DFT results

Within DFT-PBE, Ba2ZrPbO6 [P4/mmm] (-0.5% biaxial strain in the (110) plane) (remark: doubtful) is found to have a hole effective mass mh* harmonically averaged over directions of 1.195 m0.
Sr3SbCl3 [#221] was studied in RPBE+D3, where its hole effective mass mh* harmonically averaged over directions equals 0.335 m0.
Within PBEsol+D3, PbHgI4 [#156] is found to have a hole effective mass mh* harmonically averaged over directions of 0.717 m0.
Within DFT-PBE, Cd2ZnCl6 [#164] (uniaxial [11-20] strain of +4.5%) (remark: doubtful) is found to have a hole effective mass mh* harmonically averaged over directions of 1.395 m0.
Within DFT-r2SCAN, LuGa2AlS6 [#146] is found to have a hole effective mass mh* harmonically averaged over directions of 0.953 m0.
Sr2CaF6 [#71] (10 GPa) was studied in PBE+D4 (remark: doubtful), where its hole effective mass mh* harmonically averaged over directions equals 2.315 m0.
Within DFT (LDA), PbSnBr4 [R-3m] is found to have a hole effective mass mh* harmonically averaged over directions of 0.566 m0, a GH of 9.00 GPa, a Young's modulus (Voigt–Reuss–Hill average) of 23.97 GPa, an elastic stiffness coefficient c11 of 36.22 GPa and an elastic stiffness coefficient c12 of 18.17 GPa.
Within DFT-PBE, K2PtC2 [#164] (+3% strain along the [11-20] axis, no transverse cell relaxation) (remark: doubtful) is found to have a hole effective mass mh* harmonically averaged over directions of 0.485 m0.
Within DFT-PBE, In2AlN3 [#36] ((100) in-plane biaxial strain of -2.4%, no out-of-plane cell relaxation) is found to have a hole effective mass mh* harmonically averaged over directions of 0.401 m0, a strain energy per atom of 17.59 meV atom⁻¹ and a ⟨σ∥⟩ (tension positive) of -8.784 GPa.
Within DFT-r2SCAN, caesium sodium bismuth chloride [#123] (8 GPa) is found to have a hole effective mass mh* harmonically averaged over directions of 0.494 m0.
MgZn5Se3Te3 [#156] was studied in WC, where its hole effective mass mh* harmonically averaged over directions equals 0.314 m0.
Within DFT-PBE, AlIn2Ga3N6 [Cm] is found to have a hole effective mass mh* harmonically averaged over directions of 0.340 m0.
YScGa2O6 [#14] ((001) biaxial strain, ε = -1%) was studied in DFT-PBEsol, where its hole effective mass mh* harmonically averaged over directions equals 1.162 m0, its strain energy per atom equals 2.180 meV atom⁻¹ and its ⟨σ∥⟩ (tension positive) equals -2.733 GPa.
Within DFT-PBEsol, LaInOTe [#160] is found to have a hole effective mass mh* harmonically averaged over directions of 0.393 m0.
WMoTe4 [P-6m2] was studied in r2SCAN+rVV10 (remark: doubtful), where its hole effective mass mh* harmonically averaged over directions equals 1.280 m0.
BaSr2Hf3O9 [#123] was studied in DFT-PBEsol (remark: doubtful), where its hole effective mass mh* harmonically averaged over directions equals 1.266 m0.
BaAl2HfO6 [#155] was studied in DFT-PBEsol, where its hole effective mass mh* harmonically averaged over directions equals 1.039 m0.
Within DFT-r2SCAN, YLuTa2O8 [#3] ((010) biaxial strain, ε = -2.4%) is found to have a hole effective mass mh* harmonically averaged over directions of 2.140 m0, a strain energy per atom of 17.77 meV atom⁻¹ and a ⟨σ∥⟩ (tension positive) of -9.553 GPa.
TiSn2S5Se [#156] was studied in DFT-r2SCAN, where its hole effective mass mh* harmonically averaged over directions equals 0.565 m0.
Within DFT-PBE, MgPbO2 [#129] is found to have a hole effective mass mh* harmonically averaged over directions of 1.028 m0.
rutile MnF2 [P42/mnm] was studied in DFT-PBE (remark: not the ground state), where its hole effective mass mh* harmonically averaged over directions equals 2.017 m0 and its maximum site-projected spin moment equals 4.492 μ_B. Measurements on it find an ordered moment of 5 μB (rutile, for Mn).
Within DFT-PBEsol, a nanosheet of ordered WS1.5Se0.5 is found to have a hole effective mass mh* harmonically averaged over directions of 0.426 m0.
chalcopyrite ZGP [#122] ((001) in-plane biaxial strain of -3%, no out-of-plane cell relaxation) was studied in DFT-PBE, where its hole effective mass mh* harmonically averaged over directions equals 0.201 m0, its strain energy per atom equals 21.90 meV atom⁻¹ and its ⟨σ∥⟩ (tension positive) equals -5.949 GPa. Experiment gives unstrained ZnGeP2 (chalcopyrite, I-42d) a hole mass of 0.5 m_e.
CsInCl2 [#63] (fixed CsNaCl2 cell) was studied in DFT (LDA), where its hole effective mass mh* harmonically averaged over directions equals 0.607 m0.